calcium platinum indium phosphide Ca2Pt7InP3 (#119), (116) slab by RPBE → E_ad of H using RPBE -0.42 eV, E_ads of CH3 (RPBE) 0.53 eV, RPBE adsorption energy difference ΔE_H − ΔE_CH3 -0.95 eV
nickel platinum oxide NiPtO2 (#166), (01-12) slab by DFT (r2SCAN) → H2O adsorption energy using the regularized-restored SCAN (r²SCAN) functional -0.64 eV, NH3 adsorption energy using the regularized-restored SCAN (r²SCAN) functional -0.94 eV, adsorption energy of H2O relative to that of NH3 at the r²SCAN level 0.30 eV
magnesium molybdenum nitride MgMoN2 (#194) by an optimally tuned hybrid with spin-orbit coupling → theoretical E_gap 1.14 eV
ZnIn2SnP4 (I-42m) by the study of doping limits (r2SCAN, against HSE06's band edges) → n-type doping limit below the CBM 0.19 eV, Fermi-level limit for hole doping, measured upward from the top of the valence band 0.38 eV
Pb2HgO2I2 (#12) by hybrid DFT (HSE06) → theoretical direct band gap 2.86 eV
ThCu5In (Pnma) by DFT (r2SCAN) → formation enthalpy -0.23 eV/atom
radium oxide RaO (#225), spin-restricted by hybrid DFT (HSE06) → theoretical direct band gap 3.09 eV, calculated density 8.63 g/cm³
CdGa4Sb4S (R3m), (11-20) surface by r2SCAN+rVV10 → surface energy σ 0.64 J/m^2